First-principles data

At the DFT (PBEsol) level, a (0 1 0)-oriented surface of Sc5PS4 in #71 (10.3 Å film) shows a surface energy of 0.71 J/m². At the HSE06 hybrid DFT level, a (1 0 0)-oriented surface of Tl2HgSiSe4 in #121 (11.9 Å film) (remark: doubtful: it includes the strain energy of another functional's geometry) shows a surface energy of 0.11 J/m². According to DFT-LDA, a (10-10)-oriented surface of Sc8Te in #189 (14.5 Å film) (remark: doubtful: it includes the strain energy of another functional's geometry) has a surface energy of 1.57 J/m². According to DFT (PBEsol), a (1 1 0)-oriented surface of KVCl6 in #216 (10.2 Å film) has a surface energy of 0.04 J/m².